Compound & Symmetry & System & Theory & E$_{vac}$ − E$_{CBM}$ [eV] & expt. \\
\hline
(0001) NiIrF$_6$ surface & P$\bar{3}$1c, no. 163 & terminated by 3 F, with Ir beneath, from the bulk band edges & HSE06 & 7.84 & - \\
(101) AuSb$_2$F$_{12}$ surface & P$\bar{1}$, no. 2 & terminated by 2 F, with F beneath, from the bulk band edges & r2SCAN+rVV10 & 7.62 & - \\
RuPS & P21/c & (010) surface, ending in PS over 2 Ru, from the bulk band edges & r²SCAN & 4.68 & - \\
TiO2-II & Pbcn & (110) surface, ending in O over Ti, from the bulk band edges & r²SCAN & 4.28 & TiO2 (phase not stated): electron affinity = 4.8 eV (single crystal, (110) face, derived from measured work function minus bulk Fermi level depth, UPS and conductivity) \\
Ga2SnO4 & Ama2 & (100) surface, ending in half a plane of SnO over O, from the bulk band edges & HSE06 & 3.01 & - \\
(210) Al$_4$SbAs$_3$ surface & P$\bar{4}$3m, no. 215 & Al-terminated, with 2 As beneath, from the bulk band edges & HSE06 & 4.06 & - \\
(010) CaV$_2$O$_4$ surface & P2$_1$/c, no. 14 & O-terminated, with O and Ca beneath, from the bulk band edges & r2SCAN+U & 3.09 & - \\
(001) BaFe$_2$(PO$_4$)$_2$ surface & P1, no. 1 & terminated by half a layer of Ba, with O, P and 3 O beneath, from the bulk band edges & HSE06 & 0.18 & - \\
Th2S3-type Ti2O3 & Pnma & (101) surface, ending in O over O and Ti, from the bulk band edges & r2SCAN+U & 3.54 & - \\
(001) Ca$_2$PtRhO$_6$ surface & C2/m, no. 12 & O-terminated, with Pt beneath, from the bulk band edges & r²SCAN & 5.84 & - \\
CuCrSe2 & R3m & (10-11) surface, ending in Se over Cu, from the bulk band edges & r²SCAN & 4.88 & - \\
HgP2 & P63/mmc & (0001) surface, ending in Hg over P, from the bulk band edges & HSE06 & 4.11 & - \\